Calculated properties

K₄Er₃ScO₈ (R3̄m) was studied in DFT (r2SCAN), where its minimum Sc–O interatomic distance equals 2.19 Å, its minimum Er–O interatomic distance equals 2.25 Å and its minimum K–O interatomic distance equals 2.74 Å.
Within hybrid DFT (HSE06), the lanthanum-lanthanum pair (La_Hf–La_Hf) in monoclinic HfO₂ (P2₁/c) (remark: the host may rearrange around La_Hf–La_Hf(+1); a lower state of La_Hf–La_Hf(+1) may be missing; the host may rearrange around La_Hf–La_Hf(0)) is found to have a (+/0) charge transition level above the VBM of 0.40 eV and a (+/0) charge transition level below the CBM of 5.29 eV.